Simulation summary

crystal	symmetry	case	theory	result
ZrInTe	P4/nmm	Se substituting for Te, 1 in 8	HSE06	substitution energy -0.4 eV
Sc3Rh2In3	P-62m	-	r2SCAN	cell volume per atom 20 Å3/atom
ordered W0.6Mo0.4S2	Cm, #8	nanosheet, 2-layer stack	HISS	calculated minimum vertical band gap 2.206 eV
MgAgSb (magnesium silver antimonide)	I-4c2, #120	-	PET-OMAD-S (machine-learned potential)	formation energy per atom -0.2 eV atom⁻¹